Crystal; Symmetry; System; Theory; Heat of formation [eV per atom]; expt.
Nb₅Ni₄P₄; I4/m, tetragonal; -; r2SCAN meta-GGA; -0.93; -
wolframite-type gallium tantalate; -; -; r2SCAN meta-GGA; -2.69; -
Sc(IO3)3; R-3; -; r²SCAN+rVV10; -1.06; -
PRuTi; P6̄2m, hexagonal; -; r2SCAN meta-GGA; -1.10; -
AmSb; Fm-3m; -; r²SCAN+rVV10; -0.98; -
β-magnesium molybdate; -; -; r2SCAN meta-GGA; -2.49; formation enthalpy = -329.9 kcal/mol, or -2.384 eV/atom (298 K)
Y0.1In0.9TaO4; P2/c; random alloy; r2SCAN meta-GGA; -2.72; -
HfₓMg₁₋ₓRh (x = 0.233); Pm3̄m, cubic; chemically disordered alloy; r2SCAN meta-GGA; -0.71; -
C₆H₈BKN₄; Cmc2₁, orthorhombic; -; r²SCAN+rVV10; -0.15; -
Rb2Mo2O5(C2O4)2·2H2O; P21/c; -; r²SCAN+U+rVV10; -1.55; -
SrₓBa₁₋ₓWO₄ (x = 0.65); I4₁/a, tetragonal; chemically disordered alloy; r2SCAN meta-GGA; -2.88; -
potassium chromate; Pnma, orthorhombic; -; r2SCAN meta-GGA; -2.15; formation enthalpy = -333.4 kcal/mol (291 K)
Ag₂In₂SeTe₃; C2, monoclinic; -; r²SCAN+rVV10; -0.36; -
Ba₄InIr₃O₁₂; C2/m, monoclinic; -; r2SCAN meta-GGA; -1.95; -
CuBS1.781Se0.219; No. 122; random solid solution; r2SCAN meta-GGA; -0.41; -
copper tantalum telluride; P4̄3m, cubic; -; r²SCAN+rVV10; -0.29; -